Q: What does PBE give for trigonal platinum nickel telluride (PtNiTe2) (P-3m1, #164)?
A: The formation enthalpy is -0.20 eV/atom.